PBEsol ΔSCF on r2SCAN geometries run on sapphire (Al2O3), Si_Al-Hf_Al associate, charge -2, atom: Hf with 6 O at 1.98 to 2.24 Å, part of the defect (remark: such values missed their lab check, which had only other elements; the frozen core may make Hf's shifts 10 to 20% too large; less sure, as charge may have moved towards the hole) finished: core-level Hf 4f binding-energy shift (relative to Hf on Al's site at charge +1) = -2.83 eV
r2SCAN ΔSCF run on rhombohedral LaAlO3 [R-3c], Hf on Al's site next to a vacancy of O, charge +1, atom: Hf with 5 O at 2.01 to 2.03 Å, part of the defect (remark: such values missed their lab check, which had only other elements; the frozen core may make Hf's shifts 10 to 20% too large) finished: core-level Hf 4f binding-energy shift (relative to Hf on Al's site at charge +1) = -0.11 eV, initial-state part of the Hf 4f shift (relative to Hf on Al's site at charge +1) = 0.15 eV, final-state (screening) part of the Hf 4f shift (relative to Hf on Al's site at charge +1) = -0.26 eV
r2SCAN ΔSCF run on hexagonal La2O3, Sr_La-Hf_La associate, charge 0, on the O site with 4 La at 2.37 to 2.45 Å, atom: Hf with 6 O at 2.08 to 2.20 Å, part of the defect (remark: such values missed their lab check, which had only other elements; the frozen core may make Hf's shifts 10 to 20% too large) finished: core-level Hf 4f binding-energy shift (relative to Hf on La's site at charge +1) = -0.14 eV, initial-state part of the Hf 4f shift (relative to Hf on La's site at charge +1) = -0.14 eV, final-state (screening) part of the Hf 4f shift (relative to Hf on La's site at charge +1) = 0.00 eV
PBEsol ΔSCF on r2SCAN geometries run on β-Si3N4 [P63/m], Hf on Si's site next to Mg on Si's site, charge 0, atom: Hf with 5 N at 1.87 to 2.86 Å, part of the defect (remark: such values missed their lab check, which had only other elements; the frozen core may make Hf's shifts 10 to 20% too large) finished: core-level Hf 4f binding-energy shift (relative to Hf on Si's site at charge 0) = -0.20 eV
LAK ΔSCF on r2SCAN geometries run on orthorhombic Hf0.5Zr0.5O2 between W(001) electrodes, Hf atom (bonded to 4 O at 2.08 to 2.29 Å and 2 W at 3.04 to 3.12 Å; 2.2 Å from the defect's centre; 2.4 Å into the orthorhombic Hf0.5Zr0.5O2 from the electrode's outer plane that the polarization points towards) at an O vacancy (2.0 Å into the orthorhombic Hf0.5Zr0.5O2 from the electrode's outer plane that the polarization points towards) in a stack (remark: atoms' shifts narrowly missed their lab check; one small model of the interface; without the defect, a final state screened by an electron from the metal, up to 1 eV under the poorly screened one; a final state screened by an electron from the metal, up to 1 eV under the poorly screened one; the frozen core made Hf's shifts 21% too large in test molecules) finished: core-level Hf 4f binding-energy shift (relative to the same atom without the defect) = -0.53 eV
HSE06 ΔSCF on r2SCAN geometries run on monoclinic ZrO2 [P21/c], Ca on Zr's site next to Hf on Zr's site, charge -2, atom: Hf with 7 O at 2.07 to 2.23 Å, part of the defect (remark: such values missed their lab check, which had only other elements; the frozen core may make Hf's shifts 10 to 20% too large) finished: core-level Hf 4f binding-energy shift (relative to Hf on Zr's site at charge 0) = -0.35 eV
HSE06 ΔSCF run on HfO2/SiO2 on Si(110), Hf atom (bonded to 6 O at 1.96 to 2.15 Å; 5.2 Å from the defect's centre; 1.3 Å into the amorphous HfO2 from the SiO2/HfO2 interface nearest the channel's lower face) at interstitial H (charge +1; 0.2 Å into the amorphous SiO2 from the SiO2/HfO2 interface nearest the channel's lower face) in a stack (remark: atoms' shifts narrowly missed their lab check; one small model of the interface; without the defect, a final state kept from drawing electrons into an empty level; a final state kept from drawing electrons into an empty level; the frozen core made Hf's shifts 21% too large in test molecules) finished: core-level Hf 4f binding-energy shift (relative to the same atom without the defect) = 0.01 eV
PBEsol ΔSCF on HSE06 geometries run on orthorhombic Hf0.5Zr0.5O2(100)/amorphous SiO2 stack, Hf atom (bonded to 6 O at 1.92 to 2.71 Å and 1 Si at 2.60 Å; 2.2 Å from the defect's centre; 1.2 Å into the orthorhombic Hf0.5Zr0.5O2 from the interface) at an O vacancy (charge -2; 0.4 Å into the orthorhombic Hf0.5Zr0.5O2 from the interface) in a stack (remark: atoms' shifts narrowly missed their lab check; one small model of the interface; the alloy is an ordered stand-in; the frozen core made Hf's shifts 21% too large in test molecules) finished: core-level Hf 4f binding-energy shift (relative to the mean line inside the orthorhombic Hf0.5Zr0.5O2 without the defect) = -1.57 eV, initial-state part of the Hf 4f shift (relative to the mean line inside the orthorhombic Hf0.5Zr0.5O2 without the defect) = -1.31 eV, final-state (screening) part of the Hf 4f shift (relative to the mean line inside the orthorhombic Hf0.5Zr0.5O2 without the defect) = -0.26 eV